DFT results

AuS (space group P2₁/c, No. 14) was studied in N12-SX, where its calculated smallest direct gap equals 1.276 eV.
Within HSE06+D3, InSeI (space group P3m1, No. 156) (remark: doubtful) is found to have a hole mass (harmonic mean over directions) of 1.119 m_e.
Within PET-MAD-S 1.6 (machine-learned potential), Pb₃BeS₄ (space group P4/mmm, No. 123) is found to have a shear modulus (Hill average) of 13.73 GPa, a Young's modulus (Hill average) of 36.05 GPa, an elastic constant C11 of 79.09 GPa, an elastic constant C12 of 43.42 GPa, an elastic constant C13 of 13.18 GPa and an elastic constant C33 of 33.16 GPa.
Within HSE06+D3, AlIn₂Se₃ (space group P1, No. 1) ([010] axis strained uniaxially by +1.2%) is found to have a lattice constant a of 6.799 Å, a lattice constant b of 6.875 Å, a lattice constant c of 8.802 Å, a density of 4.781 g/cm³, a mean distance to the nearest neighbour of 2.495 Å and a shortest distance from Al to its first shell of neighbours of 2.412 Å.
Within vdW-DF-cx, Ca₃ScAu₄ (space group P4/mmm, No. 123) ((001) in-plane biaxial strain of -1.5%) is found to have a density of states within about 0.2 eV of the Fermi level of 0.716 states/eV per atom.
Mg₂GdLi (space group I4/mmm, No. 139) (at the lattice parameters of Mg₂GdAg) was studied in DFT (PBEsol), where its mean distance to the nearest neighbour equals 3.027 Å and its mean distance from the Li site to its 8 nearest neighbours equals 3.027 Å.
AlGeP (space group P3m1) was studied in DFT (PBEsol), where its longitudinal speed of sound in a polycrystal equals 6.475 km/s, its transverse speed of sound in a polycrystal equals 3.718 km/s and its elastic Debye temperature equals 443.5 K.
Within HSE06+D3, C₁₄H₁₂Cl₆Si₂ (space group P1̄, No. 2) (remark: doubtful) is found to have a mean electron effective mass of 2.35 m_e.
Al₅BNP₃As₂ (space group Pm, No. 6) was studied in HSE06 hybrid DFT, where its calculated smallest direct gap equals 0.641 eV.
Pd6Ni2AuSn3 (space group C2/m) was studied in DFT (PBEsol), where its density of states within about 0.4 eV of the Fermi level equals 0.357 states/eV per atom.
TlNiInF6 (space group P312) was studied in TPSS, where its largest spin moment on one atom equals 1.704 μB.
As measured, unstrained YB6 (CaB6 type, Pm-3m) has a = 4.08 Å. As measured, unstrained YB6 (cubic, Pm-3m) has a density of 3.72 g/cm³. YB₆ (space group Pm3̄m, No. 221) ([111] axis strained uniaxially by +2%) was studied in r2SCAN meta-GGA, where its lattice constant a equals 4.096 Å, its density equals 3.717 g/cm³, its mean distance to the nearest neighbour equals 1.823 Å, its shortest distance from B to its first shell of neighbours equals 1.630 Å, its longest distance from B to its first shell of neighbours equals 1.746 Å and its mean transverse strain equals -0.794 %.